DFT results

ordered CuGa0.5Al0.5S2 (I-4, #82) by DFT-r2SCAN => magnetic moment 0.00 μB/atom
Nb3SbTe3Se2 (Cm, #8) by rev-vdW-DF2 => volume 24.4 Å³/atom
ThCoGa (P4/nmm, #129) by DFT-r2SCAN => largest atomic moment 1.16 μB, magnetisation 0.00 T, size of the spin polarisation at Fermi level 0.00 %, lead of parallel spins over the best other order -24 meV per magnetic atom
TiMnSb (Pnma, #62) by DFT-r2SCAN => volume 18.3 Å³/atom
Cu3SeI2 (Imm2, #44) by DFT-r2SCAN => magnetic moment 0.00 μB/atom
ZnAl2SnAs4 (I-4, #82) by DFT-HSE06 => calculated least direct gap 1.50 eV
rubidium tetrachlorocadmate (I4/mmm, #139), (0 0 1) facet by r2SCAN+rVV10 => surface energy 0.17 J/m2
Cs2AuTl2In4 (I4/mmm, #139) by DFT-PBEsol => volume 32.7 Å³/atom
CuGa (Pnma) by DFT-r2SCAN => volume 14.0 Å³/atom
Zn2Ta2NF11 (P4/mmm, #123) by DFT-r2SCAN => density 4.74 g/cm³, energy above competing phases 53 meV/atom, cohesive energy 4.97 eV/atom
Mg13Sb9 (R-3m) by r2SCAN+rVV10 => shear modulus 10 GPa, Young's modulus 27 GPa
Cs2CoO2 (I4/mmm) by r2SCAN+rVV10 => calculated band gap 0.98 eV
molybdenum dinitride (R-3m, #166), (01-12) facet by r2SCAN+rVV10 => work function 3.57 eV
wurtsalt ZnZrN2 (P3m1, #156) by the study of doping limits (r2SCAN, against HSE06's band edges) => n-type doping limit below the conduction-band bottom 1.01 eV, p-type doping limit above the valence-band top 1.18 eV
CuPt-ordered In0.5Ga0.5As by r2SCAN+rVV10 => formation energy -0.36 eV/atom
ScZr2N3 (P-3m1), (10-13) surface by DFT-r2SCAN => work function 2.28 eV